Relaxed structures from a DFT study of monolayer PtSe2 on a polar monolayer of CuGaP2Se6; √3×√3 on 1×1 cells, rotated by 30°, the polar layer strained to fit

They can include metastable forms, forms that only their symmetry keeps from distorting, and reference structures, such as a clean host or a free molecule. Many lattices were held, and may come from another functional.

A free-standing sheet (1 Cu, 1 Ga, 2 P and 6 Se atoms), relaxed in r2SCAN+rVV10:
10
Lattice="5.5307 -3.1932 0 5.5307 3.1932 0 0 0 18" pbc="T T F"
Se 5.592 -1.077 7.297
Se 9.198 -1.005 7.297
Se 7.333 2.082 7.297
P 0 0 7.865
Ga 7.374 0 8.758
P 0 0 10.087
Cu 3.687 0 10.275
Se 7.276 -1.952 10.694
Se 9.114 0.891 10.694
Se 5.733 1.061 10.694

A free-standing sheet (1 Cu, 1 Ga, 2 P and 6 Se atoms), relaxed in rev-vdW-DF2:
10
Lattice="5.5691 -3.2153 0 5.5691 3.2153 0 0 0 18" pbc="T T F"
Se 5.608 -1.072 7.279
Se 9.263 -1.038 7.279
Se 7.406 2.11 7.279
P 0 0 7.853
Ga 7.426 0 8.738
P 0 0 10.097
Cu 3.713 0 10.303
Se 7.332 -1.944 10.709
Se 9.156 0.891 10.709
Se 5.788 1.053 10.709

A free-standing sheet (1 Cu, 1 Ga, 2 P, 3 Pt and 12 Se atoms), loosely relaxed in rev-vdW-DF2:
19
Lattice="5.5691 -3.2153 0 5.5691 3.2153 0 0 0 24" pbc="T T F"
Se 1.882 -1.073 7.111
Se 5.557 -1.049 7.111
Se 3.699 2.122 7.111
P 7.426 0 7.686
Ga 3.713 0 8.554
P 7.426 0 9.937
Cu 0 0 10.192
Se 3.613 -1.931 10.55
Se 5.435 0.879 10.55
Se 2.09 1.052 10.55
Se 3.719 -2.146 14.216
Se 1.851 1.067 14.216
Se 5.568 1.079 14.216
Pt 3.713 0 15.545
Pt 7.426 0 15.543
Pt 0 0 15.556
Se 5.57 -1.066 16.879
Se 9.276 -1.074 16.879
Se 7.43 2.14 16.879

A free-standing sheet (1 Cu, 1 Ga, 2 P, 3 Pt and 12 Se atoms), loosely relaxed in rev-vdW-DF2:
19
Lattice="5.5691 -3.2153 0 5.5691 3.2153 0 0 0 24" pbc="T T F"
Se 1.886 -1.075 7.393
Se 5.557 -1.044 7.393
Se 3.695 2.12 7.393
P 7.426 0 7.973
Ga 3.713 0 8.837
P 7.426 0 10.225
Cu 0 0 10.447
Se 3.624 -1.936 10.829
Se 5.434 0.891 10.829
Se 2.081 1.045 10.829
Se 5.572 -1.078 13.937
Se 9.286 -1.066 13.937
Se 7.419 2.145 13.937
Pt 3.713 -2.143 15.267
Pt 1.857 1.071 15.267
Pt 5.569 1.072 15.267
Se 0 0 16.596
Se 3.713 0 16.602
Se 7.426 0 16.6

A free-standing sheet (1 Cu, 1 Ga, 2 P, 3 Pt and 12 Se atoms), loosely relaxed in rev-vdW-DF2:
19
Lattice="5.5691 -3.2153 0 5.5691 3.2153 0 0 0 24" pbc="T T F"
Se 1.881 -1.075 7.444
Se 5.56 -1.049 7.444
Se 3.698 2.124 7.444
P 7.426 0 8.024
Ga 3.713 0 8.883
P 7.426 0 10.276
Cu 0 0 10.485
Se 3.626 -1.937 10.879
Se 5.434 0.894 10.879
Se 2.078 1.044 10.879
Se 5.574 -1.089 13.885
Se 9.295 -1.058 13.885
Se 7.408 2.148 13.885
Pt 0 0 15.229
Pt 3.713 0 15.196
Pt 7.426 0 15.205
Se 3.703 -2.133 16.545
Se 1.871 1.075 16.545
Se 5.565 1.058 16.545

A free-standing sheet (1 Cu, 1 Ga, 2 P, 3 Pt and 12 Se atoms), loosely relaxed in rev-vdW-DF2:
19
Lattice="5.5691 -3.2153 0 5.5691 3.2153 0 0 0 24" pbc="T T F"
Se 1.869 -1.079 7.409
Se 5.569 -1.058 7.409
Se 3.7 2.137 7.409
P 7.426 0 8.005
Ga 3.713 0 8.793
P 7.426 0 10.251
Se 3.593 -1.9 10.851
Se 5.419 0.846 10.851
Se 2.127 1.054 10.851
Cu 0 0 11.133
Se 0 0 13.829
Se 3.713 0 13.856
Se 7.426 0 13.85
Pt 3.71 -2.142 15.175
Pt 1.859 1.073 15.175
Pt 5.569 1.068 15.175
Se 1.861 -1.072 16.509
Se 5.567 -1.068 16.509
Se 3.71 2.14 16.509

A free-standing sheet (1 Cu, 1 Ga, 2 P, 3 Pt and 12 Se atoms), loosely relaxed in rev-vdW-DF2:
19
Lattice="5.5691 -3.2153 0 5.5691 3.2153 0 0 0 24" pbc="T T F"
Se 1.882 -1.073 7.107
Se 5.558 -1.049 7.107
Se 3.698 2.122 7.107
P 7.426 0 7.682
Ga 3.713 0 8.55
P 7.426 0 9.934
Cu 0 0 10.189
Se 3.613 -1.93 10.546
Se 5.434 0.879 10.546
Se 2.091 1.051 10.546
Se 7.422 -2.143 14.22
Se 5.571 1.074 14.22
Se 9.283 1.069 14.22
Pt 1.857 -1.072 15.552
Pt 5.569 -1.071 15.552
Pt 3.713 2.143 15.552
Se 0 0 16.882
Se 3.713 0 16.885
Se 7.426 0 16.883

A free-standing sheet (1 Cu, 1 Ga, 2 P, 3 Pt and 12 Se atoms), relaxed in r2SCAN+rVV10:
19
Lattice="5.5308 -3.1932 0 5.5308 3.1932 0 0 0 24" pbc="T T F"
Se 1.893 -1.08 7.374
Se 5.52 -1.014 7.374
Se 3.649 2.094 7.374
P 7.374 0 7.95
Ga 3.687 0 8.8
P 7.374 0 10.176
Cu 0 0 10.621
Se 3.572 -1.926 10.783
Se 5.413 0.863 10.783
Se 2.077 1.063 10.783
Se 0 0 13.932
Se 7.374 0 13.946
Se 3.687 0 13.951
Pt 1.844 -1.065 15.264
Pt 5.531 -1.064 15.264
Pt 3.687 2.128 15.264
Se 3.686 -2.126 16.595
Se 1.847 1.064 16.595
Se 5.529 1.062 16.595

A free-standing sheet (1 Cu, 1 Ga, 2 P, 3 Pt and 12 Se atoms), loosely relaxed in rev-vdW-DF2:
19
Lattice="5.5691 -3.2153 0 5.5691 3.2153 0 0 0 24" pbc="T T F"
Se 3.929 -2.161 7.082
Se 1.734 0.893 7.082
Se 5.476 1.268 7.082
Cu 7.426 0 7.498
P 3.713 0 7.697
Ga 0 0 9.05
P 3.713 0 9.948
Se 5.544 -1.115 10.53
Se 1.831 -1.029 10.53
Se 3.763 2.144 10.53
Se 5.57 -1.07 14.248
Se 9.28 -1.072 14.248
Se 7.426 2.142 14.248
Pt 3.713 -2.144 15.58
Pt 1.856 1.072 15.58
Pt 5.569 1.072 15.58
Se 0 0 16.912
Se 3.713 0 16.911
Se 7.426 0 16.91

A free-standing sheet (1 Cu, 1 Ga, 2 P, 3 Pt and 12 Se atoms), loosely relaxed in rev-vdW-DF2:
19
Lattice="5.5691 -3.2153 0 5.5691 3.2153 0 0 0 24" pbc="T T F"
Se 3.93 -2.16 7.369
Se 1.733 0.892 7.369
Se 5.475 1.268 7.369
Cu 7.426 0 7.781
P 3.713 0 7.984
Ga 0 0 9.338
P 3.713 0 10.232
Se 5.555 -1.105 10.81
Se 1.835 -1.043 10.81
Se 3.748 2.148 10.81
Se 0 0 13.963
Se 3.713 0 13.968
Se 7.426 0 13.959
Pt 5.57 -1.073 15.293
Pt 9.282 -1.071 15.293
Pt 7.424 2.143 15.293
Se 3.715 -2.143 16.626
Se 1.855 1.07 16.626
Se 5.568 1.074 16.626

A free-standing sheet (1 Cu, 1 Ga, 2 P, 3 Pt and 12 Se atoms), loosely relaxed in rev-vdW-DF2:
19
Lattice="5.5691 -3.2153 0 5.5691 3.2153 0 0 0 24" pbc="T T F"
Se 3.929 -2.16 7.084
Se 1.734 0.893 7.084
Se 5.476 1.267 7.084
Cu 7.426 0 7.501
P 3.713 0 7.699
Ga 0 0 9.052
P 3.713 0 9.95
Se 5.545 -1.114 10.532
Se 1.832 -1.029 10.532
Se 3.762 2.144 10.532
Se 5.575 -1.069 14.246
Se 9.277 -1.068 14.246
Se 7.425 2.138 14.246
Pt 0 0 15.574
Pt 3.713 0 15.573
Pt 7.426 0 15.585
Se 3.717 -2.141 16.908
Se 1.857 1.067 16.908
Se 5.565 1.074 16.908

A free-standing sheet (1 Cu, 1 Ga, 2 P, 3 Pt and 12 Se atoms), loosely relaxed in rev-vdW-DF2:
19
Lattice="5.5691 -3.2153 0 5.5691 3.2153 0 0 0 24" pbc="T T F"
Se 3.929 -2.159 7.41
Se 1.735 0.892 7.41
Se 5.474 1.267 7.41
Cu 7.426 0 7.82
P 3.713 0 8.026
Ga 0 0 9.377
P 3.713 0 10.276
Se 5.557 -1.105 10.849
Se 1.834 -1.044 10.849
Se 3.748 2.149 10.849
Se 0 0 13.922
Se 3.713 0 13.927
Se 7.426 0 13.914
Pt 3.713 -2.144 15.245
Pt 1.855 1.072 15.245
Pt 5.569 1.073 15.245
Se 1.855 -1.07 16.581
Se 5.568 -1.074 16.581
Se 3.715 2.144 16.581

A free-standing sheet (1 Cu, 1 Ga, 2 P, 3 Pt and 12 Se atoms), loosely relaxed in rev-vdW-DF2:
19
Lattice="5.5691 -3.2153 0 5.5691 3.2153 0 0 0 24" pbc="T T F"
Se 3.932 -2.161 7.409
Se 1.732 0.891 7.409
Se 5.474 1.27 7.409
Cu 7.426 0 7.815
P 3.713 0 8.02
Ga 0 0 9.385
P 3.713 0 10.27
Se 1.839 -1.06 10.844
Se 5.567 -1.093 10.844
Se 3.732 2.153 10.844
Se 7.426 -2.139 13.927
Se 5.573 1.069 13.927
Se 9.278 1.07 13.927
Pt 1.857 -1.072 15.257
Pt 5.57 -1.071 15.257
Pt 3.712 2.144 15.257
Se 0 0 16.592
Se 3.713 0 16.591
Se 7.426 0 16.588

A free-standing sheet (1 Cu, 1 Ga, 2 P, 3 Pt and 12 Se atoms), relaxed in r2SCAN+rVV10:
19
Lattice="5.5308 -3.1932 0 5.5308 3.1932 0 0 0 24" pbc="T T F"
Se 3.887 -2.13 7.4
Se 1.742 0.892 7.4
Se 5.432 1.239 7.4
Cu 7.374 0 7.827
P 3.687 0 8.007
Ga 0 0 9.336
P 3.687 0 10.234
Se 5.506 -1.098 10.795
Se 1.827 -1.027 10.795
Se 3.728 2.124 10.795
Se 7.376 -2.117 13.95
Se 5.54 1.057 13.95
Se 9.207 1.06 13.95
Pt 0 0 15.264
Pt 3.687 0 15.267
Pt 7.374 0 15.284
Se 1.842 -1.055 16.601
Se 5.523 -1.07 16.601
Se 3.696 2.125 16.601

A free-standing sheet (1 Cu, 1 Ga, 2 P, 3 Pt and 12 Se atoms), relaxed in rev-vdW-DF2:
19
Lattice="5.5691 -3.2153 0 5.5691 3.2153 0 0 0 24" pbc="T T F"
Se 5.57 -1.06 7.435
Se 9.271 -1.076 7.435
Se 7.435 2.137 7.435
P 7.426 0 8.027
Ga 3.713 0 8.824
P 7.426 0 10.276
Se 3.59 -1.896 10.882
Se 5.416 0.842 10.882
Se 2.132 1.054 10.882
Cu 0 0 11.116
Se 0 0 13.805
Se 3.713 0 13.836
Se 7.426 0 13.828
Pt 1.859 -1.074 15.145
Pt 5.569 -1.068 15.145
Pt 3.71 2.142 15.145
Se 3.709 -2.138 16.484
Se 1.863 1.072 16.484
Se 5.566 1.066 16.484

A free-standing sheet (1 Cu, 1 Ga, 2 P, 3 Pt and 12 Se atoms), relaxed in rev-vdW-DF2:
19
Lattice="5.5691 -3.2153 0 5.5691 3.2153 0 0 0 24" pbc="T T F"
Se 3.93 -2.16 7.476
Se 1.733 0.892 7.476
Se 5.475 1.269 7.476
Cu 7.426 0 7.893
P 3.713 0 8.084
Ga 0 0 9.457
P 3.713 0 10.335
Se 5.581 -1.075 10.905
Se 9.279 -1.06 10.905
Se 7.416 2.135 10.905
Se 7.427 -2.129 13.857
Se 5.581 1.063 13.857
Se 9.268 1.066 13.857
Pt 0 0 15.17
Pt 3.713 0 15.173
Pt 7.426 0 15.197
Se 1.855 -1.059 16.516
Se 5.559 -1.079 16.516
Se 3.724 2.139 16.516

A free-standing sheet (1 Cu, 1 Ga, 2 P and 6 Se atoms), relaxed in optB86b-vdW:
10
Lattice="5.5646 -3.2127 0 5.5646 3.2127 0 0 0 18" pbc="T T F"
Se 5.603 -1.068 7.283
Se 9.253 -1.039 7.283
Se 7.403 2.107 7.283
P 0 0 7.853
Ga 7.419 0 8.745
P 0 0 10.094
Cu 3.71 0 10.265
Se 7.33 -1.944 10.704
Se 9.148 0.894 10.704
Se 5.781 1.05 10.704

A free-standing sheet (1 Cu, 1 Ga, 2 P, 3 Pt and 12 Se atoms), relaxed in optB86b-vdW:
19
Lattice="5.5646 -3.2127 0 5.5646 3.2127 0 0 0 24" pbc="T T F"
Se 1.865 -1.075 7.436
Se 5.563 -1.06 7.436
Se 3.701 2.135 7.436
P 7.419 0 8.025
Ga 3.71 0 8.825
P 7.419 0 10.272
Se 3.588 -1.893 10.877
Se 5.41 0.841 10.877
Se 2.131 1.052 10.877
Cu 0 0 11.104
Se 0 0 13.798
Se 3.71 0 13.831
Se 7.419 0 13.822
Pt 1.858 -1.073 15.14
Pt 5.565 -1.068 15.14
Pt 3.707 2.14 15.14
Se 3.706 -2.136 16.479
Se 1.861 1.071 16.479
Se 5.561 1.065 16.479

A free-standing sheet (1 Cu, 1 Ga, 2 P, 3 Pt and 12 Se atoms), relaxed in optB86b-vdW:
19
Lattice="5.5646 -3.2127 0 5.5646 3.2127 0 0 0 24" pbc="T T F"
Se 3.924 -2.161 7.476
Se 1.731 0.894 7.476
Se 5.474 1.266 7.476
Cu 7.419 0 7.926
P 3.71 0 8.083
Ga 0 0 9.444
P 3.71 0 10.332
Se 5.578 -1.077 10.896
Se 9.273 -1.056 10.896
Se 7.408 2.133 10.896
Se 7.421 -2.128 13.856
Se 5.576 1.062 13.856
Se 9.261 1.065 13.856
Pt 0 0 15.17
Pt 3.71 0 15.174
Pt 7.419 0 15.196
Se 1.853 -1.059 16.517
Se 5.555 -1.078 16.517
Se 3.721 2.137 16.517
